Task: estimate the MACE-MPA-0 (machine-learned potential) result for BaPbO2 (P4/mmm, No. 123).
Answer: G_H 34.63 GPa, Hill-averaged Young's modulus 90.41 GPa, second-order elastic constant C11 118.3 GPa, second-order elastic constant C12 59.10 GPa, second-order elastic constant C13 49.54 GPa and second-order elastic constant C33 145.1 GPa

Task: estimate the PET-OMat-S (machine-learned potential) result for Fe6GaCd (P4/mmm, No. 123) (remark: doubtful: the cell is unstable against strain in DFT).
Answer: G_H 51.97 GPa, Hill-averaged Young's modulus 137.4 GPa, second-order elastic constant C11 158.8 GPa, second-order elastic constant C12 114.4 GPa, second-order elastic constant C13 115.5 GPa and second-order elastic constant C33 150.7 GPa

Q: What does PET-OMat-S (machine-learned potential) give for Sc5PtAu4 (P4/mmm, No. 123)?
A: The G_H is 27.21 GPa, the Hill-averaged Young's modulus is 75.18 GPa, the second-order elastic constant C11 is 124.7 GPa, the second-order elastic constant C12 is 96.02 GPa, the second-order elastic constant C13 is 97.58 GPa and the second-order elastic constant C33 is 120.2 GPa.

Q: What does r2SCAN give for TaWV2C4 (C2/m, No. 12) (lattice fixed to that of ZrWV2C4)?
A: The G_H is 187.7 GPa, the Hill-averaged Young's modulus is 456.8 GPa, the Poisson's ratio (Hill) is 0.217, the longitudinal wave velocity of the polycrystalline aggregate is 7.069 km s⁻¹, the S-wave velocity of the polycrystalline material is 4.250 km s⁻¹ and the Debye characteristic temperature from elastic data is 643.6 K.

Task: estimate the PET-MAD-S 1.6 (machine-learned potential) result for Pb4ZnSeTe4 (Cm, No. 8).
Answer: G_H 11.77 GPa, Hill-averaged Young's modulus 29.36 GPa, Poisson's ratio (Hill) 0.247, longitudinal wave velocity of the polycrystalline aggregate 2.212 km s⁻¹, S-wave velocity of the polycrystalline material 1.282 km s⁻¹ and Debye characteristic temperature from elastic data 130.2 K

Task: estimate the PET-MAD-S 1.6 (machine-learned potential) result for PdSiS (Pca2_1, No. 29).
Answer: G_H 65.35 GPa, Hill-averaged Young's modulus 165.8 GPa, Poisson's ratio (Hill) 0.269, longitudinal wave velocity of the polycrystalline aggregate 6.096 km s⁻¹, S-wave velocity of the polycrystalline material 3.428 km s⁻¹ and Debye characteristic temperature from elastic data 445.4 K

Q: What does PET-MAD-S 1.6 (machine-learned potential) give for Mg3SnPb2As3Sb3 (Cm, No. 8)?
A: The G_H is 15.11 GPa, the Hill-averaged Young's modulus is 39.89 GPa, the Poisson's ratio (Hill) is 0.320, the longitudinal wave velocity of the polycrystalline aggregate is 3.321 km s⁻¹, the S-wave velocity of the polycrystalline material is 1.708 km s⁻¹ and the Debye characteristic temperature from elastic data is 179.4 K.

Q: What does rigid-ion Morse (force field) give for Ca2GeO4 (I4/mmm) (at 16 GPa)?
A: The G_H is 95.03 GPa, the Hill-averaged Young's modulus is 252.1 GPa, the second-order elastic constant C11 is 385.6 GPa, the second-order elastic constant C12 is 159.1 GPa, the second-order elastic constant C13 is 174.3 GPa and the second-order elastic constant C33 is 394.9 GPa.

Task: estimate the MACE-MPA-0 (machine-learned potential) result for Sc2GeTe (P3m1, No. 156) (P3m1 ordering, 38% unlike pairs).
Answer: G_H 36.04 GPa, Hill-averaged Young's modulus 90.33 GPa, Γ-point frequency of the computational cell's topmost phonon branch 221.3 cm^-1, energy relative to the ordered P63/mmc structure 121.0 meV/atom, Poisson's ratio (Hill) 0.253 and longitudinal wave velocity of the polycrystalline aggregate 4.645 km s⁻¹

Q: What does SevenNet-l3i5 (machine-learned potential) give for V6CoPd (Pm-3, No. 200)?
A: The G_H is 56.81 GPa, the Hill-averaged Young's modulus is 156.8 GPa, the second-order elastic constant C11 is 299.8 GPa, the second-order elastic constant C12 is 175.7 GPa, the second-order elastic constant C44 is 53.56 GPa and the Poisson's ratio (Hill) is 0.380.

Task: estimate the PBEsol result for PbPtO3 (Cmcm, No. 63) (lattice fixed to that of BaPtO3).
Answer: G_H 37.68 GPa, Hill-averaged Young's modulus 98.75 GPa, Poisson's ratio (Hill) 0.310, longitudinal wave velocity of the polycrystalline aggregate 3.511 km s⁻¹, S-wave velocity of the polycrystalline material 1.841 km s⁻¹ and Debye characteristic temperature from elastic data 257.8 K

Q: What does PET-OMAD-S (machine-learned potential) give for Ga2Al5As4Bi3 (R3m, No. 160) (lattice fixed to that of Ga2Al5P4Bi3)?
A: The G_H is 23.76 GPa, the Hill-averaged Young's modulus is 64.09 GPa, the second-order elastic constant C11 is 104.7 GPa, the second-order elastic constant C12 is 54.68 GPa, the second-order elastic constant C13 is 48.23 GPa and the second-order elastic constant C33 is 125.5 GPa.

Task: estimate the r2SCAN result for Cd2Hg2SeTe3 (P3m1, No. 156).
Answer: G_H 12.98 GPa, Hill-averaged Young's modulus 35.29 GPa, second-order elastic constant C11 59.53 GPa, second-order elastic constant C12 35.97 GPa, second-order elastic constant C13 28.30 GPa and second-order elastic constant C33 72.06 GPa

Q: What does MACE-MPA-0 (machine-learned potential) give for BaCaZnSe3 (P1, No. 1) (P1 ordering, 67% unlike pairs)?
A: The G_H is 13.73 GPa, the Hill-averaged Young's modulus is 35.23 GPa, the Γ-point frequency of the computational cell's topmost phonon branch is 222.7 cm^-1, the energy relative to the ordered Cmcm structure is 89.82 meV/atom, the Poisson's ratio (Hill) is 0.282 and the longitudinal wave velocity of the polycrystalline aggregate is 3.168 km s⁻¹.

Task: estimate the MACE-MPA-0 (machine-learned potential) result for Zr2FeIr2CoGa2 (P-4m2).
Answer: G_H 57.67 GPa, Hill-averaged Young's modulus 156.3 GPa, second-order elastic constant C11 280.7 GPa, second-order elastic constant C12 98.28 GPa, second-order elastic constant C13 161.3 GPa and second-order elastic constant C33 214.8 GPa

Q: What does EAM (force field) give for Au5Cu3 (P4/mmm)?
A: The G_H is 35.13 GPa, the Hill-averaged Young's modulus is 97.24 GPa, the second-order elastic constant C11 is 200.5 GPa, the second-order elastic constant C12 is 105.6 GPa, the second-order elastic constant C13 is 129.8 GPa and the second-order elastic constant C33 is 141.8 GPa.